Simulation summary

Within HSE06 on r2SCAN geometries, an In atom (bonded to 5 O; 3.02 Å from the defect) at an O vacancy holding one H (charge +1; as H on metal; the missing O was bonded to 1 In and 2 Ga; nearest metals Ga at 1.7 Å, Ga at 2.2 Å, In at 2.3 Å, In at 3.0 Å and Zn at 3.4 Å) in amorphous multicomponent oxide with In, Ga and Zn cations in a mole ratio of 2:1:1 (remark: such values missed their lab check, which had only other elements; a learned potential made the glass; the sign means little, as η is near 1) is found to have a nuclear quadrupole interaction constant C_Q(¹¹⁵In) of -202 MHz.
Within r2SCAN+rVV10, the band of the bend of CH bonded to two C and three Mo (mixed with the C-C stretch of C bonded to three C and Mo; the 4th highest in wavenumber of 4 such; one mode per cell) at the reacting site after the step Pt(MeCp)Me3 → Pt(MeCp)Me2* + Me* on adsorbate-free Mo(110) (slab model with a cell area of 1.1 nm²) (remark: such values missed their lab check in r2SCAN+rVV10; other bonds also changed, which the equation doesn't show; the product may have lower forms) is found to have a harmonic normal-mode frequency of 920 1/cm.